At the PBEsol+DMFT level, corundum-type Ti2O3 shows a calculated energy gap of 0.00 eV. When Ti2O3 (R-3c) is measured, the band gap is 0.2 eV (corundum, approximate, semiconducting phase below 390 K).

At the r2SCAN level, B8 BaO ((10-10) plane strained biaxially by -2%) shows a calculated energy gap of 2.85 eV. In experiments on unstrained BaO (rocksalt, Fm-3m), the band gap is 4.0 eV.

At the GAM level, VTaSi [#139] shows a calculated energy gap of 0.00 eV.

At the HISS level, SrCaIrPtSn4 [Amm2] (+1% biaxial strain in the (001) plane) shows a calculated energy gap of 0.00 eV.

At the r²SCAN0 level, ordered Hg0.25Zn0.75Te [#121] shows a calculated energy gap of 2.51 eV.

At the HSE12s level, MnFe [#65] shows a calculated energy gap of 0.00 eV.

At the PBEsol+DMFT level, MoCr4Al [#216] (+1.5% [110] uniaxial strain, lateral dimensions fixed) shows a calculated energy gap of 0.00 eV.

At the r²SCAN+D3(BJ) level, C3H3BrN2O3 [#11] shows a calculated energy gap of 3.32 eV.

At the r2SCAN level, ordered Hf0.5Zr0.5CuGa [#187] (P-6m2-type order, 50% pairs of dissimilar atoms) shows a calculated energy gap of 0.00 eV.

According to BEEF-vdW, Ti2TaMoCo12 [Fmm2] (at 2.5 GPa) has a calculated energy gap of 0.00 eV.

At the PBEsol level, SbCuTe2 [#11] (at the lattice parameters of NbCuTe2) shows a calculated energy gap of 0.00 eV.

According to PBEsol+DMFT, alpha-NiMoO4 [#12] ((001) plane strained biaxially by +2.4%) has a calculated energy gap of 3.16 eV. When unstrained NiMoO4 (C2/m) is measured, the band gap is 2.0 eV.

According to evGW@r²SCAN, GaSe [#58] has a calculated energy gap of 2.01 eV. In the lab, GaSe (phase not stated) shows a band gap of 2.01 eV.

At the LDA level, TaMo3Se8 [#187] (+1.6% (0001) biaxial strain, out-of-plane dimension fixed) shows a calculated energy gap of 0.00 eV.

According to optB88-vdW, Ag4Au5Pd [P2/m] has a calculated energy gap of 0.00 eV.

At the HSE06 level, BaGa2In2O7 [R32] shows a calculated energy gap of 3.20 eV.